Calculated properties

DFT (r2SCAN) run on diamond-cubic Ge [Fd-3m], Ga on Ge's site next to interstitial H, at the measured lattice, charge 0, Cs but nearly C3v symmetry, local vibrational mode: the highest of 3, mainly a stretch of Ge-H (remark: rough, as the stretch pulls hard on its neighbours) finished: isotope shift of the harmonic wavenumber (D in place of the defect's H) = -620.8 cm-1, harmonic H/D wavenumber ratio (D in place of the defect's H) = 1.409
DFT (r2SCAN) run on 4H-silicon carbide, B_Si–V_C center, 4H polytype, charge 0, Cs symmetry, local vibrational mode: the 2nd highest of 2, mostly of atoms other than the defect's B, in a phonon gap (remark: its lab check passed, but had no case like this) finished: isotope shift of the harmonic wavenumber (¹⁰B in place of ¹¹B at the defect's B) = 1.2 cm-1, isotope shift of the harmonic wavenumber (¹³C in place of ¹²C at a C 1.65 Å from the defect's B) = -6.8 cm-1